## SSnTe (I41md, no. 109), point defect Te_Sn (q = 0), 24-atom cell, chemical potentials of the pure elements
PET-MAD-S 1.6 (machine-learned potential) results
energy of formation: 0.81 eV

## N4NbTiW2 (Amm2, no. 38), point defect F_N (next to 2 Nb, 1 Ti and 3 W), substitution level 1/12
HSE06 hybrid DFT results
near-Fermi-level density of states (DOS, window half-width ≈ 0.4 eV): 0.192 states/eV per atom

## MgNi2Zr, (110) thin film, ca. 9 Å thick, outermost magnesium exchanged for zinc
DFT (PBEsol) results
electron work function: 4.00 eV

## Si4TiV (C2/m, no. 12), point defect v_V (q = 0), 36-atom cell, chemical potentials of the pure elements
r2SCAN meta-GGA results
energy of formation: 1.54 eV

## Ba3Ag2Sn2 (C2/m)
AM05 results
remark: doubtful: it includes the strain energy of another functional's geometry
formation enthalpy: -0.51 eV/atom

## rock salt chromium(III) nitride (Fm-3m, no. 225), point defect Zn_Cr, substitution level 1/16
HSE06 hybrid DFT results
remark: not the ground state
near-Fermi-level density of states (DOS, window half-width ≈ 0.4 eV): 0.208 states/eV per atom
degree of spin polarisation around E_F: 99.72 %
net spin magnetization integrated over the cell: 44 Bohr magnetons
largest local magnetic moment (spin contribution): 2.672 Bohr magnetons

## Al4CuIr5 (P4/mmm, no. 123), (1 1 0) surface plane, 8.4 Å thin film
r2SCAN meta-GGA results
computed energy gap: 0.00 eV

## Al5As3Sb2 (Cm, no. 8), (0 1 0) surface plane, 4.2 Å thin film
MS2 results
ionization potential: 5.64 eV

## Co3Ni2Pt (I41/amd, no. 141)
EAM (force field) results
mean atomic volume: 11.4 Å3/atom

## Co2Pt (I41/amd, no. 141), (0 0 1) surface plane, 5.5 Å thin film
PBEsol+SOC results
remark: doubtful
magnetization M: 1.40 μB/atom

## AgIrMoW (Pmm2, no. 25), point defect Mo_W (q = 0) (next to 6 Ag, 2 Ir and 4 W), 32-atom cell, chemical potentials of the pure elements
DFT (PBEsol) results
energy of formation: -0.26 eV

## AgPd12Sn3 (P4/mmm, no. 123), point defect V_Pd (q = 0) (site 5 of 5), periodic cell with 32 atoms
r2SCAN meta-GGA results
average outward movement of the atoms coordinating the defect site: -0.044 angstrom
maximum host-atom displacement: 0.129 angstrom

## AlB2-type CrB2 (P6/mmm), (11-20) surface, 5.9 Å film
PET-OMat-S (machine-learned potential) results
surface energy σ: 2.59 J m-2

## Al3Ga2InP6 (C2, no. 5), (1 0 0) surface plane, 5.9 Å thin film
DFT (PBEsol) results
E_vac − E_CBM: 5.09 eV

## AuBiSe3Sr (P21/m, no. 11), (0 1 0) surface plane, 12.2 Å thin film
HSE06 hybrid DFT results
computed energy gap: 1.76 eV

## CoFeRh2 (I-4m2, no. 119), point defect V_Co (q = 0), periodic cell with 32 atoms
HSE12s results
near-Fermi-level density of states (DOS, window half-width ≈ 0.4 eV): 0.448 states/eV per atom
degree of spin polarisation around E_F: -44.22 %
largest local magnetic moment (spin contribution): 3.700 Bohr magnetons